formula  space group  system  functional  result
GeIn2Te4  -  sheet, +1.5% biaxial strain in its plane  r2SCAN  average DOS within approximately ±0.2 eV of the Fermi level 0.182 states/eV per atom; strain energy 3.416 meV per atom; mean in-plane 2D stress (positive = tensile) 1.628 N/m
orthorhombic NbMoO$_{4}$  Cmmm, orthorhombic  on the lattice of NbTiO4  LDA  average DOS within approximately ±0.2 eV of the Fermi level 0.754 states/eV per atom; spin polarization around the Fermi energy 4.35 %; largest atomic spin magnetic moment 0.202 μ_B
trigonal Hf$_{2}$TiN$_{3}$  P-3m1, trigonal  +4.5% biaxial strain in the (0001) plane  revTPSS  average DOS within approximately ±0.2 eV of the Fermi level 0.367 states/eV per atom
CoCu  Pm-3m  -  r2SCAN  average DOS within approximately ±0.2 eV of the Fermi level 0.825 states/eV per atom; mean magnitude of the group velocity on the Fermi surface 3.622 10⁵ m/s; spin polarization around the Fermi energy -65.60 %; largest atomic spin magnetic moment 1.885 μ_B
trigonal NaInB$_{2}$C$_{2}$  P-3m1, trigonal  -  LDA  average DOS within approximately ±0.2 eV of the Fermi level 0.242 states/eV per atom
trigonal TiMoAlC  P-3m1, trigonal  +3% biaxial strain in the (0001) plane  PBEsol  average DOS within approximately ±0.2 eV of the Fermi level 0.290 states/eV per atom; strain energy 23.68 meV per atom; average of the two in-plane principal stresses (tension taken as positive) 9.345 GPa
tetragonal WRuAl$_{3}$  I4mm, tetragonal  -  rev-vdW-DF2  average DOS within approximately ±0.2 eV of the Fermi level 0.759 states/eV per atom
trigonal Ag$_{2}$H  P-3m1, trigonal  -  PBEsol  average DOS within approximately ±0.2 eV of the Fermi level 0.137 states/eV per atom
Zr2TaC3  P-3m1  -  r2SCAN+rVV10  average DOS within approximately ±0.2 eV of the Fermi level 0.233 states/eV per atom
Cd2Ge  Fm-3m  -  LDA  average DOS within approximately ±0.2 eV of the Fermi level 0.241 states/eV per atom; mean magnitude of the group velocity on the Fermi surface 9.728 10⁵ m/s; G$_{Hill}$ 10.51 GPa; isotropic Young's modulus in the Voigt–Reuss–Hill (VRH) scheme 29.88 GPa; elastic stiffness coefficient c$_{11}$ 74.75 GPa; elastic stiffness coefficient c$_{12}$ 57.96 GPa
CaIn  Pm-3m  -2% uniaxial strain along [111]  LAK  average DOS within approximately ±0.2 eV of the Fermi level 0.425 states/eV per atom; mean magnitude of the group velocity on the Fermi surface 9.769 10⁵ m/s
V2SnGe  Pmmm  -  PBE  average DOS within approximately ±0.2 eV of the Fermi level 0.833 states/eV per atom; mean magnitude of the group velocity on the Fermi surface 3.569 10⁵ m/s